DFT results

We ran r2SCAN ΔSCF on r2SCAN+rVV10 geometries on an O atom (in C5H6HfO; bonded to H and Hf, and to Hf of the surface) of the adsorbed product of the step (O)2Hf(C5H5)(NMe2)* + H2O → (O)2Hf(C5H5)(OH)* + HNMe2 (earlier: HfCp(NMe2)3 binds at O-H and loses NMe2 as HNMe2, then the grafted group loses NMe2 as HNMe2 to another O-H) on hydroxylated (-111) face of monoclinic-phase HfO2 bearing 2.3 terminal and 2.3 bridging OH groups per square nanometer (adsorbed at a surface density of 0.76 × 10¹⁴ per cm²) (remark: its lab check passed, but had no case like this; the product may have lower forms) and found that its O 1s BE (vs. E_vac of the adsorbate-free surface, one-point calibration to experiment) is 536.55 eV, its O 1s binding energy shift relative to the substrate peak is 1.34 eV, its initial-state contribution to the substrate-referenced oxygen 1s binding-energy shift is 0.29 eV and its final-state relaxation term in BE(O 1s) − BE(substrate O 1s) is 1.05 eV.

We ran r2SCAN ΔSCF on r2SCAN+rVV10 geometries on an O atom (in CH2O2; bonded to C, and to Si of the surface) of reacted HCOOH (turned into C2H5O2 (with CH3 from the slab, on Si)) on amorphous SiO2 with 2.1 OSiMe3 and 2.1 OH per nm² (adsorbed at a surface density of 0.69 × 10¹⁴ per cm²) (remark: its lab check passed, but had no case like this; one small patch, and a learned potential made the glass; the surface is metastable, as it has a lower form; other products may be lower) and found that its O 1s BE (vs. E_vac of the adsorbate-free surface, one-point calibration to experiment) is 536.65 eV, its O 1s binding energy shift relative to the substrate peak is -0.94 eV, its initial-state contribution to the substrate-referenced oxygen 1s binding-energy shift is -0.99 eV and its final-state relaxation term in BE(O 1s) − BE(substrate O 1s) is 0.05 eV.